compound  symmetry  functional  remark  result
Mn2FeGa  P4/mmm, no. 123  MACE-MPA-0 (machine-learned potential)  -  formation energy -0.1 eV atom⁻¹
Al4MnPd5  P4/mmm  SevenNet-l3i5 (machine-learned potential)  not the ground state; doubtful: it relaxed to a cell whose proportions differ from the given one's by over 8%  lowest optical phonon frequency at Γ (imaginary shown as negative) 40.05 cm-1